DFT-PBEsol predicts that the (10-10) surface of Al2Cu in P-3m1 (5.0 Å film) has a WF of 4.2 eV.
AM05 predicts that the (10-10) facet of rhombohedral AlCu in R-3m, rhombohedral (4.8-Å-thick slab) has a WF of 4.3 eV.
DFT (LDA) gives the (110) facet of B2 TaW (9.2-Å-thick slab) a WF of 5.0 eV.
rev-vdW-DF2 gives a two-dimensional crystal of GeSb2Se4 (+2.4% in-plane biaxial strain) a WF of 5.9 eV.
DFT-PBE gives the (100) facet of orthorhombic TaNbAsP in Imm2, orthorhombic (5.0-Å-thick slab) a WF of 4.7 eV.
PBE+D4 gives the (11-20) facet of rhombohedral HgIn in R-3m, rhombohedral (11.1-Å-thick slab) a WF of 3.8 eV.
r²SCAN+rVV10 gives the (001) facet of lacunar spinel GaTa4Se8 (15.5-Å-thick slab) a WF of 4.7 eV.
In the lab, Sn (phase not stated) shows a work function of 4.4 eV (value at 0 K). DFT (r2SCAN) gives the (110) facet of cubic elemental tin in Fm-3m, cubic (3.4-Å-thick slab) a WF of 4.2 eV.